Simulation summary

ZrBaTeO6 in P-31c, No. 163 / MPB, on r2SCAN with the gap of HSE06 / least pitch of two waveguides at 633 nm: 1391 nm
MnCs3H5 in I4/mcm, No. 140 / r2SCAN / calculated band gap: 2.53 eV
WSn2O5 in P2_1/c, No. 14 / HSE06 / calculated least direct gap: 2.90 eV
InZnTi2 in P4/mmm, No. 123, start: r²SCAN / G0W0 from r2SCAN / lifetime of electrons at 2 eV by G0W0: 3.5 fs / inelastic mean free path of electrons at 2 eV by G0W0: 1.1 nm / lifetime of holes at 2 eV by G0W0: 3.2 fs / inelastic mean free path of holes at 2 eV by G0W0: 1.8 nm / inelastic mean free path of electrons at 5 eV by G0W0: 0.6 nm
RuTa2 in I4/mmm, No. 139, (103) surface plane / PBEsol / surface energy: 2.57 J/m²
AlGa3P4 in I-42m, No. 121 / r2SCAN / volume: 20.3 Å³ per atom
NbTaMgBa3O9 in P3m1, No. 156 / r2SCAN / density: 6.89 g/cm³ / energy above competing phases: 0 meV/atom / cohesive energy: 6.45 eV/atom
Be3Ni2Zr in P6/mmm, No. 191, wavelength: 539, thickness: 10 / r2SCAN+rVV10, from the optical spectrum / plasma energy of the free electrons: 4.85 eV
OsGe2 (osmium digermanide) in C2/m, No. 12 / r2SCAN / shear modulus: 119 GPa / Young's modulus: 293 GPa
ZrVSi in P4/nmm / r2SCAN / phonon-limited resistivity at 300 K along the best direction in r2SCAN, with any correction for spin-orbit coupling: 14.45 μΩ cm
Ga2TeSe in P-6m2 / G0W0 from r2SCAN (with r2SCAN's spin-orbit coupling added) / calculated least direct gap by G0W0 with spin-orbit coupling: 1.13 eV / calculated excess of the least direct gap over the band gap by G0W0 with spin-orbit coupling: 0.00 eV
Zr2PS in R3m, No. 160 / r2SCAN / formation energy: -1.61 eV per atom
C2Cl4F2 in Pnma, No. 62 / r2SCAN+D4 / magnetic moment: 0.00 μB per atom
W3Si4 in I4/mmm, No. 139, (110) surface plane / r2SCAN / surface energy: 2.39 J/m²
BaS3 (barium trisulfide) in P-42_1m, No. 113 / G0W0 from r2SCAN / complexity factor of the holes by G0W0: 0.9 / hole mass by G0W0, in the lightest direction: 1.43 mₑ / hole mass by G0W0, in the heaviest direction: 1.91 mₑ / assured complexity factor of the holes by G0W0: 0.9 / assured density-of-states mass of the holes by G0W0: 1.64 mₑ
Ga3Pt8Pr3 in Immm, No. 71 / isotropic Eliashberg theory in r2SCAN / superconducting temperature by isotropic Eliashberg theory in r2SCAN: 2.8 K
NiAs-type iron monoantimonide / r2SCAN / shear modulus: 50 GPa / Young's modulus: 122 GPa
Os3Mo in Pm-3m, No. 221 / r2SCAN / volume: 14.4 Å³ per atom
Zn2TiGe in P4/mmm, No. 123 / r2SCAN with the coupling to phonons / Sommerfeld coefficient γ in r2SCAN, with any correction for spin-orbit coupling: 3.17 mJ/(mol K²)
Co4Ga3Ge in R3, temperature: 300 / r2SCAN (remark: without scattering by electrons or spins; metallic, and in good metals electrons carry most of the heat; the lattice part leaves out scattering by electrons, so may be too high) / lattice thermal conductivity in its best direction at 300 K by the Boltzmann equation in r2SCAN: 3.36 W/(m K) / mean lattice thermal conductivity with one isotope of each element at 300 K by the Boltzmann equation in r2SCAN: 3.21 W/(m K) / lattice thermal conductivity along a at 300 K by the Boltzmann equation in r2SCAN: 3.10 W/(m K) / lattice thermal conductivity along b at 300 K by the Boltzmann equation in r2SCAN: 3.10 W/(m K) / lattice thermal conductivity along c at 300 K by the Boltzmann equation in r2SCAN: 3.36 W/(m K)
Al2Cu2SeS3 in C2, No. 5 / AMSET without the carriers' screening of phonons (r2SCAN's bands fitted to HSE06's, with spin-orbit coupling) / mobility of electrons at 900 K by AMSET: 46 cm²/(V s) / peak power factor with electrons at 900 K by AMSET: 18.8 μW/(cm K²) / Seebeck coefficient with 10¹⁹ electrons per cm³ at 900 K by AMSET: -345 μV/K / peak figure of merit with electrons at 900 K for an assumed lattice: 0.74 / mobility of electrons at 900 K by AMSET along the second-best axis: 46 cm²/(V s) / rate at which polar phonons scatter electrons in the pure crystal at 900 K: 101.0 per ps
AcBN2 in P-1 / r2SCAN / bulk modulus: 118 GPa
AgAl5S8 in F-43m, (100) surface / r2SCAN+rVV10 (remark: may be polar) / surface energy: 0.66 J/m²
Sn2Ni5Li5O12 in C2, No. 5 / r2SCAN+U / density: 5.63 g/cm³ / energy above competing phases: 16 meV/atom